LaYCoNiSe6 (R3, rhombohedral) by WC => density of states within about 0.4 eV of the Fermi level 0.658 states/eV per atom